First-principles data

Task: estimate the r2SCAN result for a free-standing 2.95 nm thick (110) film of RuAl [Pm-3m] (14 atomic layers, with 7.9 H atoms/nm² adsorbed in an ordered layer on the top face) (remark: this method missed its lab check on elements' work functions).
Answer: WF (avg. of top and bottom faces) 4.86 eV

Q: What does r2SCAN+rVV10 give for an inhibitor layer of trimethylamine (bound by NMe3 → C3H8N* + ½ H2) on bare tungsten(110) (lateral cell area 1.48 nm², 0.7 molecules per square nanometre)?
A: The work function φ is 4.12 eV.

Q: What does r2SCAN+rVV10 give for bare ruthenium(0001) (1.57 nm² supercell)?
A: The work function φ is 5.14 eV.

Q: What does rev-vdW-DF2 give for an adlayer of CH3O on Si-terminated TaSi2(10-12) (1.53 nm² cell) (remark: the surface itself rearranges; lies above a mixture of thinner and denser layers in rev-vdW-DF2)?
A: The Φ(θ = 7.9 nm⁻²) is 3.07 eV and the q_Bader per adsorbate (average, 7.9 nm⁻²) is -0.82 e.

Task: estimate the RPBE on rescaled r2SCAN geometries result for an isolated 0.72 nm thick (100) slab of Cu [Fm-3m] (slab of 4 atomic layers, ordered H adlayer (7.8 atoms/nm²) on the top surface) (remark: this method missed its lab check on elements' work functions).
Answer: WF (avg. of top and bottom faces) 4.40 eV

Q: What does r2SCAN+rVV10 give for Mo(110), with half a layer of O in threefold hollows (2×1), after adsorbing 3.6 F per nm² (1.12 nm² cell) (remark: this method missed its lab check on level shifts)?
A: The E_vac − EF is 5.74 eV and the shift in work function (ΔΦ) caused by the surface modification is 0.56 eV.

Task: estimate the r2SCAN+rVV10 result for initially clean Pd(110) after adsorption of 2.3 Cl atoms per nm² (0.86 nm² surface cell) (remark: its electronic state is in doubt; r2SCAN+rVV10's magnetism here may be an artefact; this method missed its lab check on level shifts).
Answer: E_vac − EF 5.48 eV and shift in work function (ΔΦ) caused by the surface modification 0.74 eV

Q: What does RPBE on rescaled r2SCAN geometries give for a freestanding [100]-oriented nanowire, 0.75 nm in diameter, of TiSi2 [Fddd] (bulk lattice parameters ordered a < b < c, periodic unit Ti5Si10 with 15 atoms) (remark: this method missed its lab check on elements' work functions; partly reconstructed from the ideal cut)?
A: The electron work function is 4.27 eV.

Q: What does r2SCAN+rVV10 give for epitaxial Cu strained to the in-plane lattice of Pd(110) (film thickness of 3 monolayers) (remark: the slab's magnetism may be an artefact; two layers have merged into one denser, buckled layer)?
A: The work function, φ is 4.78 eV, the shortest distance between the first layer and substrate Pd atoms is 2.51 angstrom, the Bader charge per atom in the first layer is 0.16 e, the magnitude of the Hirshfeld spin moment per top-layer atom is 0.00 Bohr magnetons and the first moment of the top layer's d-projected DOS relative to EF is -2.29 eV.

Task: estimate the r2SCAN+rVV10 result for epitaxial Pd strained to the in-plane lattice of Ir(100) (film thickness of 3 monolayers).
Answer: work function, φ 5.20 eV, shortest distance between the first layer and substrate Ir atoms 2.73 angstrom, Bader charge per atom in the first layer 0.01 e, magnitude of the Hirshfeld spin moment per top-layer atom 0.00 Bohr magnetons and first moment of the top layer's d-projected DOS relative to EF -1.73 eV

Task: estimate the rev-vdW-DF2 result for N(CH3)2* on Si-terminated tetragonal MoSi2(112) (surface cell area 1.24 nm²).
Answer: Φ(θ = 0.8 nm⁻²) 4.23 eV, q_Bader per adsorbate (average, 0.8 nm⁻²) -0.73 e, Φ(θ = 1.6 nm⁻²) 4.01 eV, q_Bader per adsorbate (average, 1.6 nm⁻²) -0.74 e, Φ(θ = 2.4 nm⁻²) 3.90 eV and q_Bader per adsorbate (average, 2.4 nm⁻²) -0.74 e

Task: estimate the RPBE on rescaled PBEsol geometries result for a freestanding [111]-oriented nanowire, 1.25 nm in diameter, of Pt [Fm-3m] (55 atoms in one repeat length) (remark: this method missed its lab check on elements' work functions).
Answer: electron work function 5.27 eV

Q: What does r2SCAN+rVV10 give for epitaxial Zn strained to the in-plane lattice of Au(110) (film thickness of 2 monolayers) (remark: two layers have merged into one denser, buckled layer)?
A: The work function, φ is 4.42 eV, the shortest distance between the first layer and substrate Au atoms is 2.67 angstrom, the Bader charge per atom in the first layer is 0.18 e and the magnitude of the Hirshfeld spin moment per top-layer atom is 0.00 Bohr magnetons.

Q: What does r2SCAN+rVV10 give for pseudomorphic Ni on TiN(111), with a full layer of O in the places of the next N (3 monolayers) (remark: an idealized termination)?
A: The work function, φ is 4.18 eV, the shortest distance between the first layer and substrate O atoms is 1.91 angstrom, the Bader charge per atom in the first layer is 0.28 e, the magnitude of the Hirshfeld spin moment per top-layer atom is 1.03 Bohr magnetons and the first moment of the top layer's d-projected DOS relative to EF is -1.80 eV.

Task: estimate the RPBE on rescaled r2SCAN geometries result for a freestanding [110]-oriented nanowire, 0.46 nm in diameter, of Al [Fm-3m] (3 atoms in one repeat length) (remark: this method missed its lab check on elements' work functions).
Answer: electron work function 4.38 eV

Q: What does rev-vdW-DF2 give for an adlayer of IrCp on Ir(111) (surface cell area 1.61 nm²)?
A: The Φ(θ = 2.5 nm⁻²) is 3.90 eV, the q_Bader per adsorbate (average, 2.5 nm⁻²) is 0.15 e, the Φ(θ = 3.1 nm⁻²) is 3.53 eV, the q_Bader per adsorbate (average, 3.1 nm⁻²) is 0.12 e, the Φ(θ = 3.7 nm⁻²) is 3.32 eV and the q_Bader per adsorbate (average, 3.7 nm⁻²) is 0.10 e.

Q: What does rev-vdW-DF2 give for an adsorbed layer of NH2 on Si-terminated MnP-type RhSi(011), indexed with b < a < c (surface cell area 1.58 nm²) (remark: lies above a mixture of thinner and denser layers in rev-vdW-DF2)?
A: The Φ(θ = 6.3 nm⁻²) is 3.52 eV and the q_Bader per adsorbate (average, 6.3 nm⁻²) is -0.69 e.

Task: estimate the PBEsol on rescaled r2SCAN geometries result for an isolated 4.97 nm thick (0001) slab of Os [P63/mmc] (23-atomic-layer-thick film) (remark: this method missed its lab check on elements' work functions).
Answer: electron work function 5.45 eV

Q: What does rev-vdW-DF2 give for AlF adsorbed on Al/Ni-terminated NiAl(110) (surface cell area 0.94 nm²) (remark: the surface itself rearranges)?
A: The Φ(θ = 12.8 nm⁻²) is 4.68 eV and the q_Bader per adsorbate (average, 12.8 nm⁻²) is 0.52 e.

Task: estimate the r2SCAN+rVV10 result for epitaxial Mg strained to the in-plane lattice of Nb(100) (film thickness of 2 monolayers).
Answer: work function, φ 3.66 eV, shortest distance between the first layer and substrate Nb atoms 3.00 angstrom and magnitude of the Hirshfeld spin moment per top-layer atom 0.00 Bohr magnetons

Q: What does r2SCAN+rVV10 give for chlorine-modified NiSi(010) (initially bare, 10.6 adsorbed Cl/nm², Pnma indexing with b as the smallest lattice constant) (1.13 nm² surface cell) (remark: a rebuilt layer, which a real surface needn't reach; the starting surface has a lower form)?
A: The E_vac − EF is 5.38 eV and the shift in work function (ΔΦ) caused by the surface modification is 0.60 eV.

Q: What does RPBE on rescaled r2SCAN geometries give for an isolated 0.72 nm thick (110) slab of Al3Sc [Pm-3m] (ordered array of 4.2 oxygen adatoms per nm² on the upper face of 5 atomic layers ending in aluminum on both sides) (remark: this method missed its lab check on elements' work functions)?
A: The WF (avg. of top and bottom faces) is 3.93 eV.

Q: What does r2SCAN+rVV10 give for an epitaxial Cu film lattice-matched in plane to bare Ta-terminated θ-TaN(0001) (1-monolayer film) (remark: the slab's magnetism may be an artefact)?
A: The work function, φ is 4.30 eV, the shortest distance between the first layer and substrate Ta atoms is 2.65 angstrom, the Bader charge per atom in the first layer is -0.35 e, the magnitude of the Hirshfeld spin moment per top-layer atom is 0.03 Bohr magnetons and the first moment of the top layer's d-projected DOS relative to EF is -2.81 eV.

Q: What does r2SCAN+rVV10 give for epitaxial Au strained to the in-plane lattice of Pd(100) (1-monolayer film) (remark: the program warned about an electronic state; the slab's magnetism may be an artefact)?
A: The work function, φ is 5.34 eV, the shortest distance between the first layer and substrate Pd atoms is 2.84 angstrom, the Bader charge per atom in the first layer is -0.07 e, the magnitude of the Hirshfeld spin moment per top-layer atom is 0.00 Bohr magnetons and the first moment of the top layer's d-projected DOS relative to EF is -3.38 eV.